{"formula": "Hf2Zr3N4", "sg": "P-3m1", "case": "at 12 GPa", "xc": "r2SCAN", "remark": "doubtful", "density of states N(E) averaged over approximately EF ± 0.2 eV [states/eV per atom]": 0.369}
{"formula": "HfSnS2Te2", "sg": "P-3m1", "case": "-2% (0001) biaxial strain", "xc": "r2SCAN-L", "density of states N(E) averaged over approximately EF ± 0.2 eV [states/eV per atom]": 0.201}
{"formula": "Sn2Se3", "sg": "R-3m", "xc": "r2SCAN", "density of states N(E) averaged over approximately EF ± 0.2 eV [states/eV per atom]": 0.343}
{"formula": "TiCo7", "sg": "P-6m2", "case": "-0.75% (0001) biaxial strain", "xc": "v2-sregTM", "remark": "doubtful", "density of states N(E) averaged over approximately EF ± 0.2 eV [states/eV per atom]": 1.008, "electron spin polarization in an energy window around EF [%]": -60.99, "largest single-site spin moment (m_max) [μ_B]": 1.596}
{"formula": "CaAgSn2", "sg": "P4/nmm", "case": "lattice fixed to that of CaAgBi2", "xc": "r2SCAN", "density of states N(E) averaged over approximately EF ± 0.2 eV [states/eV per atom]": 0.534}
{"formula": "Ti5Te4", "sg": "I4/m", "xc": "TM", "density of states N(E) averaged over approximately EF ± 0.2 eV [states/eV per atom]": 1.096}
{"formula": "InCuFe2Te4", "sg": "I-42m", "xc": "r2SCAN", "density of states N(E) averaged over approximately EF ± 0.2 eV [states/eV per atom]": 0.198, "largest single-site spin moment (m_max) [μ_B]": 3.126}
{"formula": "Nb2Co", "sg": "P-3m1", "case": "on the lattice of Nb2Ru", "xc": "rSCAN", "density of states N(E) averaged over approximately EF ± 0.2 eV [states/eV per atom]": 0.780, "electron spin polarization in an energy window around EF [%]": 23.14, "largest single-site spin moment (m_max) [μ_B]": 1.649}
{"formula": "Ru3Ge", "sg": "Fm-3m", "case": "on the lattice of Co3Ge", "xc": "LDA", "density of states N(E) averaged over approximately EF ± 0.2 eV [states/eV per atom]": 1.242, "mean Fermi velocity ⟨vF⟩ [10⁵ m/s]": 2.603}
{"formula": "V5Ga4", "sg": "I4/mmm", "case": "+2.25% (001) biaxial strain", "xc": "r2SCAN", "density of states N(E) averaged over approximately EF ± 0.2 eV [states/eV per atom]": 0.492, "average in-plane normal stress (+ tensile, − compressive) [GPa]": 3.737}
{"formula": "YZnAl", "sg": "P63/mmc", "case": "-3.6% (0001) biaxial strain", "xc": "PBEsol", "remark": "doubtful: the average over energy may be far from the value at the Fermi level itself, and can even change the other way", "density of states N(E) averaged over approximately EF ± 0.2 eV [states/eV per atom]": 0.575}
{"formula": "PtSn4", "sg": "Ccce", "case": "+1.5% shear strain between [010] and [001]", "xc": "r2SCAN", "density of states N(E) averaged over approximately EF ± 0.2 eV [states/eV per atom]": 0.283, "ΔE vs. the undeformed cell [meV per atom]": 0.493, "shear component of the stress tensor [GPa]": 0.390}
{"formula": "Ru3Ir4Co", "sg": "Amm2", "case": "-1.5% uniaxial strain along [100]", "xc": "r2SCAN", "density of states N(E) averaged over approximately EF ± 0.2 eV [states/eV per atom]": 1.001, "ΔE vs. the undeformed cell [meV per atom]": 4.071, "longitudinal stress in uniaxial tension (+) or compression (−) [GPa]": -6.685}
{"formula": "Ta4Cr2C3", "sg": "P3m1", "xc": "LDA", "remark": "doubtful: the average over energy may be far from the value at the Fermi level itself, and can even change the other way", "density of states N(E) averaged over approximately EF ± 0.2 eV [states/eV per atom]": 0.399}
{"formula": "B1 CdO", "case": "ε_[001] = -4.5%, uniaxial", "xc": "vdW-DF3-opt2", "density of states N(E) averaged over approximately EF ± 0.2 eV [states/eV per atom]": 0.145, "ΔE vs. the undeformed cell [meV per atom]": 13.24, "longitudinal stress in uniaxial tension (+) or compression (−) [GPa]": -7.397}
{"formula": "InMnAu2", "sg": "Fm-3m", "xc": "PBEsol", "density of states N(E) averaged over approximately EF ± 0.2 eV [states/eV per atom]": 0.409, "mean Fermi velocity ⟨vF⟩ [10⁵ m/s]": 8.121, "electron spin polarization in an energy window around EF [%]": -29.12, "largest single-site spin moment (m_max) [μ_B]": 3.828}
{"formula": "KReBr6", "sg": "R-3", "case": "-1% (0001) biaxial strain", "xc": "PBEsol", "density of states N(E) averaged over approximately EF ± 0.2 eV [states/eV per atom]": 0.528, "electron spin polarization in an energy window around EF [%]": 99.71, "largest single-site spin moment (m_max) [μ_B]": 1.443, "ΔE vs. the undeformed cell [meV per atom]": 0.784, "average in-plane normal stress (+ tensile, − compressive) [GPa]": -0.297}
{"formula": "Lu5BiS4", "sg": "Immm", "xc": "r2SCAN", "density of states N(E) averaged over approximately EF ± 0.2 eV [states/eV per atom]": 0.393}
{"formula": "Ti5Ag3", "sg": "P4/mmm", "xc": "r2SCAN", "density of states N(E) averaged over approximately EF ± 0.2 eV [states/eV per atom]": 0.634, "electron spin polarization in an energy window around EF [%]": 1.64, "polycrystalline shear modulus in the Voigt-Reuss-Hill approximation [GPa]": 49.25, "Hill-averaged Young's modulus [GPa]": 129.7, "elastic constant C11 [GPa]": 206.2, "elastic constant C12 [GPa]": 38.70}
{"formula": "BaRh3Pb2", "sg": "P6/mmm", "xc": "r2SCAN-L", "density of states N(E) averaged over approximately EF ± 0.2 eV [states/eV per atom]": 0.448}
{"formula": "TaNb9", "sg": "P4/mmm", "xc": "LDA+SOC", "density of states N(E) averaged over approximately EF ± 0.2 eV [states/eV per atom]": 1.608}
{"formula": "MgPt4Ni2Pd2", "sg": "Imm2", "xc": "HSE06", "density of states N(E) averaged over approximately EF ± 0.2 eV [states/eV per atom]": 0.393, "electron spin polarization in an energy window around EF [%]": -17.32, "largest single-site spin moment (m_max) [μ_B]": 1.448}
{"formula": "Ni2C", "sg": "Pnnm", "xc": "LDA", "density of states N(E) averaged over approximately EF ± 0.2 eV [states/eV per atom]": 0.238}
{"formula": "Mo3Cr5", "sg": "P4/mmm", "xc": "LAK", "density of states N(E) averaged over approximately EF ± 0.2 eV [states/eV per atom]": 0.559}